First-principles data

## SnSc$_{2}$F$_{8}$ [P4/nmm]
r²SCAN+rVV10 results
shear modulus: 15.2 GPa
Young's modulus: 38.4 GPa